When Sc3InN4(11-20) surface (space group R-3m, No. 166) (film 4.8 angstroms in thickness) is calculated with DFT (PBEsol), the specific surface energy is 2.78 J m-2.

When W substituting for V in Nb4V2C3 (space group C2/m) (12.5% W) is calculated with DFT (PBE), the electronic density of states near the Fermi level (within about 0.4 eV) is 0.564 states/eV per atom.

We ran PBE+D3(BJ) on HfZrSnSe6 (space group Cm, No. 8) and found that its E_form is -0.98 eV atom⁻¹.

When the (110) surface of SnSiGe2 (space group I-42d) (6.3 Å film, hydrogen-capped) is calculated with HSE06@PBE, the calculated band gap is 1.83 eV.